Calculated properties

Crystal & System & Theory & Remark & Result \\
\hline
atomic H adsorbed on Ru(0001) precovered with 12.6 O per nm² & 1.59 nm² cell & rev-vdW-DF2 & - & net Bader charge on the adsorbate -0.15 e; work function change on adsorption -0.04 eV; highest harmonic wavenumber of the adsorbate 1224 cm-1 \\
CO on amorphous HfO$_{2}$ (6.7 F per nm²) & molecularly adsorbed at 0.84 per nm² & r²SCAN+rVV10 & one small patch, and a learned potential made the glass; the surface is metastable, as it has a lower form & net Bader charge on the adsorbate 0.06 e; vacuum level shift on adsorption -0.21 eV \\
hexafluorobutadiene adsorbed on bare Cu(111) & coverage 1.14 per nm², intact & r²SCAN+rVV10 & - & net Bader charge on the adsorbate -0.85 e; work function change on adsorption 0.46 eV \\
adsorbed CCHCHCO on Rh(111) & - & rev-vdW-DF2 & - & net Bader charge on the adsorbate -0.69 e; work function change on adsorption (one adsorbate per 1.01 nm²) -0.35 eV; highest harmonic wavenumber of the adsorbate 3077 cm-1 \\